Computed values

HSE predicts that La on Hf's site next to a vacancy of O in monoclinic HfO2 (P21/c) has an Eb (isolated defects minus complex) for Fermi level in the middle of the gap of 1.27 eV, an Eb (isolated defects minus complex) for Fermi level at the conduction band minimum of 0.18 eV and an Eb (isolated defects minus complex) for neutral pair from neutral constituents of 4.24 eV.